Computed values

## CuAlSeS(11$\bar{1}$) (No. 9), terminated by Cu over S, from the bulk band edges
HSE06 results
conduction band minimum below the vacuum level: 3.28 eV

## BiInTe(001) (No. 62), terminated by Te over Bi, In and Te, from the bulk band edges
r2SCAN+rVV10 results
conduction band minimum below the vacuum level: 4.27 eV

## Ca2PtRhO6 (C2/m), (101) surface, ending in 2 O over O, from the bulk band edges
r2SCAN results
conduction band minimum below the vacuum level: 5.37 eV

## Sr$_{4}$RhTaO$_{8}$(021) (No. 65), terminated by half a layer of Rh over O, from the bulk band edges
HSE06 results
conduction band minimum below the vacuum level: 0.70 eV

## La(H$_{2}$PO$_{2}$)$_{3}$(101) (No. 2), terminated by H (out of H$_{2}$O) over PO, H, H, H, HO (out of H$_{2}$O) and PO, from the bulk band edges
HSE06 results
conduction band minimum below the vacuum level: 0.32 eV

## Tl$_{5}$Te$_{2}$Cl(101) (No. 140), terminated by half a layer of Tl over Te, Tl, Cl, Tl, Te and 3 Tl, from the bulk band edges
r2SCAN+rVV10 results
conduction band minimum below the vacuum level: 3.71 eV

## K$_{2}$Zn$_{2}$Si$_{8}$O$_{19}$(100) (No. 5), terminated by O over ZnSiO, from the bulk band edges
HSE06 results
conduction band minimum below the vacuum level: 1.39 eV

## Mg2Sn2AsP3 (C2), (11-1) surface, ending in MgSnP2 over MgSnAsP, from the bulk band edges
HSE06 results
conduction band minimum below the vacuum level: 3.72 eV

## Sr$_{2}$Cu$_{2}$ZnO$_{2}$S$_{2}$(001) (No. 139), terminated by half a layer of Cu over S, from the bulk band edges
r2SCAN results
conduction band minimum below the vacuum level: 2.88 eV

## C$_{12}$H$_{8}$MnN$_{4}$S$_{2}$(110) (No. 15), terminated by 2 H (out of C$_{3}$H$_{2}$NS) over 2 C, C$_{2}$H$_{2}$, CNS, H, H, CH, C$_{3}$NS (out of C$_{3}$H$_{2}$NS) and C, from the bulk band edges
r2SCAN+rVV10 results
conduction band minimum below the vacuum level: 2.67 eV

## Ta$_{2}$Ni$_{3}$S$_{8}$(110) (No. 55), terminated by Ni over S, S and Ta, from the bulk band edges
HSE06 results
conduction band minimum below the vacuum level: 4.98 eV

## CuBSeS(011) (No. 24), terminated by Cu over Se, from the bulk band edges
HSE06 results
conduction band minimum below the vacuum level: 2.77 eV